formula & space group & method & result \\
\hline
Cs2Rb2BeSb2 & R-3m & r2SCAN+rVV10 & NN Be–Sb separation 2.27 Å; NN Rb–Be separation 3.71 Å; NN Cs–Sb separation 3.86 Å \\
LiMnPaO5 & No. 15 & r2SCAN+U & NN Li–O separation 1.78 Å; NN Mn–O separation 1.88 Å; NN Pa–O separation 2.13 Å \\
Y2Ge & P-62m & r2SCAN & NN Y–Ge separation 2.94 Å \\
Ca3MgZn3 & No. 11 & r2SCAN & smallest zinc–zinc separation d_min 2.57 Å; NN Mg–Zn separation 2.74 Å; NN Ca–Zn separation 3.04 Å \\
C10H10N4PtS4 & P-1 & r2SCAN+rVV10 & NN C–H separation 1.09 Å; NN C–N separation 1.16 Å; smallest carbon–carbon separation d_min 1.38 Å; NN C–S separation 1.69 Å; NN Pt–S separation 2.27 Å \\
LiAmCl4 & No. 88 & r2SCAN & NN Li–Cl separation 2.40 Å; NN Am–Cl separation 2.82 Å \\
Ba4SrPu3O12 & No. 229 & r2SCAN & NN Pu–O separation 2.04 Å; NN Sr–O separation 2.37 Å; NN Ba–O separation 3.12 Å \\
TlInCl2 & No. 99 & r2SCAN+rVV10 & NN In–Cl separation 2.73 Å; NN Tl–Cl separation 3.04 Å \\
KHg2InBr8 & No. 2 & r2SCAN+rVV10 & NN Hg–Br separation 2.54 Å; NN In–Br separation 2.60 Å; NN K–Br separation 3.20 Å \\
La4CuAl3 & No. 123 & r2SCAN & NN La–Cu separation 3.18 Å; NN La–Al separation 3.27 Å \\
Na2ZnRh2O6 & No. 12 & r2SCAN & NN Rh–O separation 1.96 Å; NN Zn–O separation 1.98 Å; NN Na–O separation 2.35 Å \\
EuOsGeSi & P21/m & r2SCAN & NN Os–Si separation 2.39 Å; NN Os–Ge separation 2.44 Å; NN Eu–Si separation 3.00 Å \\
MgAu6Zn2 & No. 164 & r2SCAN & NN Mg–Au separation 2.67 Å; NN Au–Zn separation 2.73 Å \\
MnPd15Au4 & No. 123 & r2SCAN & NN Mn–Pd separation 2.74 Å; smallest palladium–palladium separation d_min 2.74 Å; NN Pd–Au separation 2.79 Å \\
PdRhTeO6 & No. 163 & r2SCAN & NN Te–O separation 1.95 Å; NN Rh–O separation 2.00 Å; NN Pd–O separation 2.16 Å \\
BaV2Cl6 & No. 162 & r2SCAN+U+rVV10 & NN V–Cl separation 2.50 Å; NN Ba–Cl separation 3.05 Å \\
Y3Mg2In & No. 164 & r2SCAN & NN Y–Mg separation 3.20 Å; NN Y–In separation 3.27 Å \\
RhPt2Ag & No. 166 & r2SCAN & NN Rh–Pt separation 2.74 Å; smallest silver–silver separation d_min 2.76 Å \\
NaPuO3 & No. 62 & r2SCAN+U & NN Pu–O separation 2.09 Å; NN Na–O separation 2.38 Å \\
K2Sc2Bi2Se & No. 139 & r2SCAN+rVV10 & NN Sc–Se separation 2.54 Å; NN Sc–Bi separation 3.20 Å; NN K–Se separation 3.23 Å \\
Ag2HfTe3 & No. 12 & r2SCAN+rVV10 & NN Ag–Te separation 2.75 Å; NN Hf–Te separation 2.78 Å \\
K2NaPuF8 & I4/mmm & r2SCAN+U & NN Pu–F separation 2.18 Å; NN Na–F separation 2.48 Å; NN K–F separation 2.65 Å \\
BaSrGe & Pnma & r2SCAN & NN Sr–Ge separation 3.24 Å; NN Ba–Ge separation 3.39 Å \\
CuAsO4 & No. 109 & r2SCAN & NN As–O separation 1.79 Å; NN Cu–O separation 1.90 Å \\
K2PdS8O26 & P-1 & r2SCAN & NN S–O separation 1.42 Å; NN Pd–O separation 2.02 Å; NN K–O separation 2.79 Å \\
Y6InSe5 & No. 12 & r2SCAN+rVV10 & NN Y–Se separation 2.89 Å; NN Y–In separation 2.93 Å \\
GePH & No. 36 & r2SCAN+rVV10 & NN P–H separation 1.42 Å; NN Ge–P separation 2.41 Å \\
Sr2Cu3AgP4 & P-4m2 & r2SCAN & NN Cu–P separation 2.38 Å; NN Ag–P separation 2.55 Å; NN Sr–P separation 3.18 Å \\
Rb2NdPuO6 & No. 225 & r2SCAN & NN Pu–O separation 2.01 Å; NN Nd–O separation 2.36 Å; NN Rb–O separation 3.10 Å \\
Ti4SnGeN2 & P-6m2 & r2SCAN & NN Ti–N separation 2.10 Å; NN Ti–Ge separation 2.71 Å; NN Ti–Sn separation 2.92 Å \\
Ag2AuPSe4 & No. 82 & r2SCAN+rVV10 & NN P–Se separation 2.25 Å; NN Au–Se separation 2.57 Å; NN Ag–Se separation 2.61 Å \\
BaMo2H8 & No. 8 & r2SCAN & NN Mo–H separation 1.76 Å; smallest hydrogen–hydrogen separation d_min 1.80 Å; NN Ba–H separation 2.68 Å \\